Computed values

crystal	symmetry	system	method	remark	result
sellaite (magnesium difluoride)	-	P_{F} defect	DD-RSH-CAM	a charge may not be stable; the host's gap may be too wide	(+2/+1) charge transition level above the VBM 8.28 eV; (+2/+1) charge transition level below the CBM 5.92 eV; (+1/0) charge transition level above the VBM 8.49 eV; (+1/0) charge transition level below the CBM 5.72 eV
ordered In₀.₁₂₅Al₀.₈₇₅N	Cm	Ru_{Al} defect, ordered alloy, Wyckoff position 4b, coordinated by 4 N at an average distance of 1.90 Å	G0W0@r2SCAN + r2SCAN relaxation energies	less sure for a partly filled d or f shell; the host's gap may be too narrow; not converged with the cell's size; not checked against measurements	(+2/+1) charge transition level above the VBM 1.20 eV; (+1/0) charge transition level above the VBM 2.75 eV
wurtzite aluminium nitride	-	Co_{Al} defect	HSE06	less sure for a partly filled d or f shell; the host's gap may be too narrow; this method missed its lab check	(+1/0) charge transition level above the VBM 0.58 eV; (+1/0) charge transition level below the CBM 5.02 eV; (0/-1) charge transition level above the VBM 2.09 eV; (0/-1) charge transition level below the CBM 3.51 eV
baddeleyite (zirconium oxide)	-	Moᵢ defect	DD-RSH-CAM	a lower state may be missing; less sure for a partly filled d or f shell; this method missed its lab check	(+2/+1) charge transition level above the VBM 4.07 eV; (+2/+1) charge transition level below the CBM 2.22 eV; (+1/0) charge transition level above the VBM 5.01 eV; (+1/0) charge transition level below the CBM 1.28 eV